DFT results

[r²SCAN] tetragonal GdRuIrSi2 [I-4m2, No. 119]: net spin moment = 0.00 μB/atom
[r2SCAN+rVV10] monoclinic Tl2NpTe3 [C2/m, No. 12]: atomic volume = 35.5 Å³ per atom
[r²SCAN] tetragonal TiNb2Cu [P4mm, No. 99]: shear elastic modulus = 47.3 GPa, E = 128 GPa, Poisson's ratio ν = 0.36, volumetric mass density = 7.63 g/cm3, B = 150 GPa, universal anisotropy factor AU = 0.19
[r2SCAN+rVV10] triclinic CsOsHCl6 [P-1, No. 2]: Os-projected spin moment magnitude from a calculation with spin-orbit coupling = 1.06 μB
[r2SCAN+U] MgMnTi(PO4)3 [Cc]: theoretical direct gap Eg^dir = 1.16 eV
[r²SCAN] L12 TmPt3: imaginary dielectric function ε2 (interband only) at 0.5 eV = 12, imaginary dielectric function ε2 (interband only) at 0.75 eV = 17, imaginary dielectric function ε2 (interband only) at 1 eV = 14, imaginary dielectric function ε2 (interband only) at 1.25 eV = 23, imaginary dielectric function ε2 (interband only) at 1.5 eV = 16, imaginary dielectric function ε2 (interband only) at 2 eV = 16
[r²SCAN] orthorhombic Y4AlGe8 [Pmm2, No. 25]: Vzz at the Al nucleus = 0.25 ×10²¹ V/m², quadrupole asymmetry parameter for aluminum = 0.12, Al quadrupolar coupling constant CQ (absolute value) = 0.869 MHz, highest pure quadrupole resonance frequency of aluminum = 0.260 MHz
[r²SCAN] cubic Rh2ZrIn [Fm-3m, No. 225]: real part of the relative permittivity at 633 nm = 3.3, imaginary part of the dielectric constant at a wavelength of 633 nm = 14
[r2SCAN shifted to the HSE06 gap] orthorhombic SrLa2GeN4 [Cmcm, No. 63]: refractive index at 589 nm for light polarized along a = 2.89, RI at 589 nm (along b) = 2.83, refractive index for 589 nm light polarised parallel to the c-axis = 2.72
[r2SCAN+U+rVV10] Fe2HBr6 [P-1]: atomic volume = 28.5 Å³ per atom
[r²SCAN] RhSnBi [F-43m]: Bader volume averaged over Rh sites = 20.9 Å3, Bader volume averaged over Sn sites = 22.9 Å3, Bader volume averaged over Bi sites = 25.8 Å3
[r²SCAN] cubic TaMnRuGa [F-43m, No. 216]: color coordinate L* = 76, color coordinate a* = -3, CIELAB b* (+ yellow, − blue) = 5, CIELAB chroma C* = 6
[r2SCAN+U] Fe2CrO4 [P41]: Fe 3d PDOS per atom integrated over occupied states = 6.0, occupied Fe 3d band centre relative to the VBM = -4.93 eV, Cr 3d PDOS per atom integrated over occupied states = 4.1, occupied Cr 3d band centre relative to the VBM = -3.20 eV, O 2p PDOS per atom integrated over occupied states = 5.1, occupied O 2p band centre relative to the VBM = -4.54 eV
[r2SCAN + SOC] rhombohedral Li3Mg5PbSb3 [R3m, No. 160]: spin splitting ΔEVB = 0.00 meV, CB spin splitting = 0.00 meV
[r²SCAN] tetragonal Ca2NiAu3Al4 [P-4m2, No. 115]: hyperbolic window width = 0.00 eV, mean imaginary part of the interband dielectric function from 800 to 2500 nm = 49
[HSE] BaGeO3 [P-1]: theoretical direct gap Eg^dir = 5.24 eV, theoretical energy gap including spin-orbit interaction = 5.17 eV